{"formula": "WS2", "sg": "P-62c, No. 190", "experimental value": "WS2 (P63/mmc): formation enthalpy -62 kcal/mol (298 K)", "xc": "r2SCAN+rVV10", "formation energy [eV atom⁻¹]": -0.90}
{"formula": "Bi2Mg10Te7", "sg": "Cmc21, No. 36", "xc": "r2SCAN+rVV10", "formation energy [eV atom⁻¹]": -0.79}